First-principles data

compound; space group; functional; width of hyperbolic range [eV]; mean interband ε2 from 800 to 2500 nm
Zr5Rh4Zn; P4/mmm, #123; DFT (r2SCAN); 0.00; 36
LaMg7Ni5; Imm2; DFT (r2SCAN); 0.00; 45
Nb7Pt; R-3m, #166; DFT (r2SCAN); 0.00; 68
Ti4PdIn; P4/mmm; DFT (r2SCAN); 0.00; 33
Ca3Zn4In2; C2/m, #12; DFT (r2SCAN); 0.00; 34
LaScAg; P4/nmm, #129; DFT (r2SCAN); 0.00; 28
ScAgAl; P-6m2, #187; DFT (r2SCAN); 0.08; 22
SrPd2SnAs; P4/nmm, #129; DFT (r2SCAN); 0.00; 28
Mg2Al; P-62m, #189; DFT (r2SCAN); 0.00; 56
Hf2Ni4ZnIn; P-3m1, #164; DFT (r2SCAN); 0.00; 27
Pd4Pt4Te; I4/mmm, #139; DFT (r2SCAN); 0.00; 77
IrCu5Zn6; Cmmm, #65; DFT (r2SCAN); 0.00; 57
BaAu2Zn; R-3m; DFT (r2SCAN); 0.00; 27
HfNiBC; P4/nmm; DFT (r2SCAN); 0.00; 21
YZn4; I4/mmm, #139; DFT (r2SCAN); 0.00; 31
CaY2MgAu4; R-3m, #166; DFT (r2SCAN); 0.00; 34
CaLa2SbN; P4/mmm; r2SCAN+rVV10; 0.00; 15
Mg2IrBi; P4/mmm, #123; DFT (r2SCAN); 0.00; 19
Li2In5; P4/mbm, #127; DFT (r2SCAN); 0.00; 71
V3W2Mo3; Immm, #71; DFT (r2SCAN); 0.00; 48
HfIrZn11; C2/m; DFT (r2SCAN); 0.00; 51
Mg2Pt2In; P4/mbm, #127; DFT (r2SCAN); 0.00; 57
SrIrZnGa; R3m, #160; DFT (r2SCAN); 0.00; 23
MoRhPd2; P4mm, #99; DFT (r2SCAN); 0.00; 54